Bi2SnHg (space group R-3m) was studied in r2SCAN, where its E_form equals 0.13 eV per atom. Within BLYP, CuNiCo4 (space group P3m1) (remark: doubtful: it includes the strain energy of another functional's geometry) is found to have an E_form of 0.06 eV per atom. Sr2Na4Se3S (space group Cm) was studied in BEEF-vdW, where its E_form equals -1.52 eV per atom. SnSe3 (space group P21/m) was studied in rev-vdW-DF2 (remark: doubtful: it includes the strain energy of another functional's geometry), where its E_form equals -0.18 eV per atom. Within r²SCAN+rVV10, Ru2Co2CuAl5 (space group P4/mmm) (remark: doubtful: it includes the strain energy of another functional's geometry) is found to have an E_form of -0.56 eV per atom. ScHfCoZn (space group P4mm) was studied in PET-OMat-S (machine-learned potential), where its E_form equals -0.34 eV per atom. Within rev-vdW-DF2, a free-standing 2D crystal of GaSeF (space group Pnnm) (1L nanosheet) is found to have an E_form of -1.40 eV per atom. Cu4Ni2Ca (space group I4/mmm) was studied in N12 (remark: doubtful: it includes the strain energy of another functional's geometry), where its E_form equals -0.03 eV per atom.